Computed values

| formula | method | remark | result |
|---|---|---|---|
| rhombohedral ZnSnF₆(011̄2)/hexagonal WS₂(0001) junction | r2SCAN+rVV10 | - | work of separation W_sep 0.203 J/m^2; shortest film–substrate distance 2.88 angstrom; interfacial dipole energy 0.252 eV |
| cubic CdTe(100)/tetragonal MgF₂(100) junction, lattice match 2 | r2SCAN+rVV10 | - | work of separation W_sep 0.335 J/m^2; shortest film–substrate distance 2.42 angstrom; interfacial dipole energy -0.427 eV |
| scheelite CaWO₄(101)/cubic BAs(110) junction | r2SCAN+rVV10 | - | work of separation W_sep 0.558 J/m^2; shortest film–substrate distance 1.53 angstrom; interfacial dipole energy -1.69 eV |
| cubic SrZrO₃(110)/cubic RbBr(110) junction | r2SCAN+rVV10 | - | work of separation W_sep 0.471 J/m^2; shortest film–substrate distance 2.77 angstrom; interfacial dipole energy 0.960 eV |
| cubic NaF(100)/hexagonal BN(0001) junction | r2SCAN+rVV10 | - | work of separation W_sep 0.289 J/m^2; shortest film–substrate distance 2.99 angstrom; interfacial dipole energy -0.292 eV |
| orthorhombic V₂B₃(010)/fcc Au(111) junction | r2SCAN+rVV10 | - | work of separation W_sep 3.41 J/m^2; shortest film–substrate distance 2.58 angstrom; contact potential difference (CPD) -1.08 eV |
| Pbca PdS2(001) on Fm-3m NaCl(100) | r2SCAN+rVV10 | - | work of separation W_sep 0.347 J/m^2; shortest film–substrate distance 2.97 angstrom; interfacial dipole energy 0.250 eV |
| Im-3m Li(110) on I4/mmm WSi2(001) | r2SCAN+rVV10 | - | work of separation W_sep 2.31 J/m^2; shortest film–substrate distance 2.44 angstrom; contact potential difference (CPD) -1.35 eV |
| cubic TiN(100)/cubic InAs(100) junction | r2SCAN+rVV10 | this method failed a lab check: work of separation | work of separation W_sep 1.02 J/m^2 |
| tetragonal ZrO₂(100)/cubic CdS(110) junction | r2SCAN+rVV10 | - | work of separation W_sep 0.674 J/m^2; shortest film–substrate distance 2.24 angstrom; interfacial dipole energy -1.45 eV |
| tetragonal ZrO₂(001)/orthorhombic antiperovskite Sr₃SiO(010) junction | r2SCAN+rVV10 | - | work of separation W_sep 1.18 J/m^2; shortest film–substrate distance 1.99 angstrom; interfacial dipole energy 1.33 eV |
| monoclinic ScTaO₄(110)/cubic CdSe(110) junction | r2SCAN+rVV10 | - | work of separation W_sep 0.430 J/m^2; shortest film–substrate distance 2.26 angstrom; interfacial dipole energy -0.337 eV |
| hexagonal CrSb(101̄1)/orthorhombic K₂PtS₂(011) junction | r2SCAN+rVV10 | this method failed a lab check: work of separation | work of separation W_sep 0.810 J/m^2 |
| hexagonal Pt₂Ge(101̄0)/orthorhombic Cu₃Sn(001) junction | r2SCAN+rVV10 | - | work of separation W_sep 2.50 J/m^2; shortest film–substrate distance 2.45 angstrom; contact potential difference (CPD) 0.526 eV |
| P3121 Te(10-10) on I41/amd ScVO4(100) | r2SCAN+rVV10 | - | work of separation W_sep 0.334 J/m^2; shortest film–substrate distance 3.21 angstrom; interfacial dipole energy -0.660 eV |
| Im-3m Nb(111) on C2/c Y2SiO5(11-1), fit 2 | r2SCAN+rVV10 | this method failed a lab check: work of separation | work of separation W_sep 1.83 J/m^2 |